Computed values

Pb2HfGeO8 in #47 by DFT (r2SCAN) => volume 12.5 Å³ per atom
ordered AgGaSe0.5S0.5Te in #5 by DFT (LDA) => volume 25.2 Å³ per atom